First-principles data

| formula | space group | case | theory | result |
|---|---|---|---|---|
| CdZn2STe2 | No. 21 | neutral Cu interstitial defect, 24-atom simulation cell | PBEsol | density of states within about 0.4 eV of the Fermi energy 0.174 states/eV per atom |
| ScTeS | No. 63 | - | r2SCAN | density of states within about 0.4 eV of the Fermi energy 0.266 states/eV per atom |
| M-EuTaO4 | - | - | PBEsol | density of states within about 0.4 eV of the Fermi energy 1.063 states/eV per atom; near-E_F spin polarization 99.82 %; maximum local spin moment 6.026 μB |
| FeRh2Al3 | No. 123 | neutral Rh vacancy, 24-atom simulation cell | rMS-RPBEl | density of states within about 0.4 eV of the Fermi energy 0.438 states/eV per atom |
| Mo5Ge3 | No. 15 | - | r2SCAN+SOC | density of states within about 0.4 eV of the Fermi energy 0.648 states/eV per atom |
| TaW3N4 | No. 25 | neutral N vacancy (site 3 of 4), 32-atom simulation cell | r2SCAN | density of states within about 0.4 eV of the Fermi energy 0.403 states/eV per atom |
| TiIrAl5 | No. 123 | substitutional Ag impurity at the Ir site, sublattice concentration 1/4 | r2SCAN+SOC | density of states within about 0.4 eV of the Fermi energy 0.427 states/eV per atom |
| AuSb | No. 62 | - | PBEsol | density of states within about 0.4 eV of the Fermi energy 0.369 states/eV per atom |